First-principles data

## tetragonal ScSnTe (P4/nmm), (001) plane strained biaxially by +1%
DFT (PBEsol) results
lattice parameter a: 4.092 Å
length of lattice vector c: 8.785 Å
crystal density: 6.575 g/cm^3
mean distance to the closest neighbouring atom: 2.976 Å
distance from tellurium to the closest atom in its first coordination shell: 3.017 Å
d_max from Te to its first coordination shell: 3.053 Å

## rhombohedral hafnium disulfide (HfS2) (R-3m)
HSE06+D3 results
lattice parameter a: 3.618 Å
length of lattice vector c: 18.41 Å
crystal density: 5.791 g/cm^3
mean distance to the closest neighbouring atom: 2.533 Å
distance from sulfur to the closest atom in its first coordination shell: 2.533 Å
d_max from S to its first coordination shell: 2.533 Å
experimental value: HfS2 (P-3m1): density = 6.03 g/cm³

## tetragonal Al2GaAsP2 (I-4m2)
hybrid DFT (HSE06) results
lattice parameter a: 3.917 Å
length of lattice vector c: 16.63 Å
crystal density: 3.391 g/cm^3
mean distance to the closest neighbouring atom: 2.389 Å
avg. distance from Al to its 4 NNs: 2.408 Å

## tetragonal Y3Ru2Ni (P4/mmm), (110) plane strained biaxially by +1%
DFT (r2SCAN) results
lattice parameter a: 3.405 Å
length of lattice vector c: 10.15 Å
crystal density: 7.445 g/cm^3
mean distance to the closest neighbouring atom: 2.906 Å
distance from yttrium to the closest atom in its first coordination shell: 2.887 Å
d_max from Y to its first coordination shell: 2.995 Å